DFT results

Within r²SCAN, N1 Ta1 [P-6m2] (WC-type, uniaxial strain perpendicular to (10-10), lateral lattice parameters fixed) is found to have a stiffness of the softest long-wavelength acoustic mode at a tensile strain of 18% of 11.5 GPa.